{"formula": "antimony trioxide", "sg": "P63mc", "xc": "DFT (PBEsol)", "hole mass (harmonic mean over directions) [m_e]": 0.875}
{"formula": "Ca2BiI", "sg": "P3m1", "xc": "DFT (PBEsol)", "remark": "doubtful", "hole mass (harmonic mean over directions) [m_e]": 0.686}
{"formula": "C26H26S2", "sg": "P-1", "case": "at 1 GPa", "xc": "SCC-DFTB+LJ (tight binding)", "hole mass (harmonic mean over directions) [m_e]": 3.686}
{"formula": "ordered Sr2Zn0.5Cd0.5Ge2OS6", "sg": "P-4", "xc": "HSE12s", "remark": "doubtful", "hole mass (harmonic mean over directions) [m_e]": 1.628}
{"formula": "Sc2Sr3O6", "sg": "I4/mmm", "case": "strained +4.5% in shear between [100] and [001]", "xc": "DFT (PBEsol)", "hole mass (harmonic mean over directions) [m_e]": 1.259, "energy relative to the unstrained cell [meV/atom]": 4.471, "shear stress [GPa]": 2.154}
{"formula": "Na2ScH5", "sg": "P4/mmm", "xc": "AM05", "hole mass (harmonic mean over directions) [m_e]": 0.859}
{"formula": "Ti2HfBa3O9", "sg": "Amm2", "xc": "r2SCAN meta-GGA", "remark": "doubtful", "hole mass (harmonic mean over directions) [m_e]": 1.445}
{"formula": "S", "sg": "P3221", "case": "+4.5% biaxial strain in the (11-20) plane", "xc": "rev-vdW-DF2", "remark": "doubtful: it relaxed to a cell whose proportions differ from the given one's by over 8%", "hole mass (harmonic mean over directions) [m_e]": 1.340, "energy relative to the unstrained cell [meV/atom]": 20.50, "mean in-plane stress, positive in tension [GPa]": 2.911}
{"formula": "Mo2ZrS8", "sg": "P-3m1", "xc": "DFT-LDA", "hole mass (harmonic mean over directions) [m_e]": 0.671}
{"formula": "ordered PbMgS0.5Se1.5", "sg": "P3m1", "xc": "mTASK", "hole mass (harmonic mean over directions) [m_e]": 0.678}
{"formula": "ordered K0.5Li0.5NbS3", "sg": "R3", "case": "ε_biax = +3% in the (10-10) plane", "xc": "DFT (PBEsol)", "hole mass (harmonic mean over directions) [m_e]": 0.668, "energy relative to the unstrained cell [meV/atom]": 6.284, "mean in-plane stress, positive in tension [GPa]": 1.348}
{"formula": "iridium trifluoride", "sg": "R-3c", "xc": "DFT (PBEsol)", "hole mass (harmonic mean over directions) [m_e]": 2.106}